First-principles data

Crystal & Space group & Method & Calculated Eg [eV] \\
\hline
Sc3SnC & Pm-3m, No. 221 & r2SCAN & 0.0 \\